Calculated properties

Within ωB97X-D3(BJ), the gas-phase ligand exchange Pt(MeCp)(CH3)3 + SiH2Cl2 → Pt(MeCp)(CH3)2Cl + SiH2ClCH3 is found to have a length of the reacting Pt–C bond in the first reactant of 2.05 Å, a MBO(Pt–C) for the reacting bond in the first reactant of 0.95, a Hirshfeld partial charge on the Pt atom of the first reactant of 0.49 e, a R_Si–Cl (reacting bond in reactant 2) of 2.04 Å, a Si–Cl Mayer bond order in the second reactant (reacting bond) of 1.18 and a q_Hirshfeld(Si) in reactant 2 of 0.35 e. an intermediate of the gas-phase ligand exchange Pt(MeCp)(CH3)3 + Al(CH3)3 → Pt(CH3)4 + Al(MeCp)(CH3)2 (spin multiplicity 1, containing both the breaking and the forming bonds) was studied in ωB97X-D3(BJ), where its scissile Pt–C bond distance equals 2.56 Å, its bond order (Mayer) of the Pt–C bond broken on going from reactants to products equals 0.39, its scissile Al–C bond distance equals 2.08 Å, its bond order (Mayer) of the Al–C bond broken on going from reactants to products equals 0.73, its Pt-C bond distance (bond that forms during the reaction) equals 2.33 Å and its MBO of the Pt–C bond that forms in the reaction equals 0.40.